Computed values

DFT-PBEsol run on Ni3PdAu4Bi8 (space group P-3m1) finished: density of states within about 0.4 eV of the Fermi energy = 0.479 states/eV per atom
AM05 run on TaAu6Ni (space group P4/mmm) finished: density of states within about 0.4 eV of the Fermi energy = 1.104 states/eV per atom
DFT-PBEsol run on NbFeIrNi (space group Pmmm), spins up-up-down finished: density of states within about 0.4 eV of the Fermi energy = 0.765 states/eV per atom, spin polarisation near the Fermi level = -12.50 %, highest spin magnetic moment among all atomic sites = 1.563 Bohr magnetons, energy relative to the FM-initialized state = 52.33 meV per Fe atom
r2SCAN+rVV10 run on GeIn4STe6 (space group P-3m1) finished: density of states within about 0.4 eV of the Fermi energy = 0.253 states/eV per atom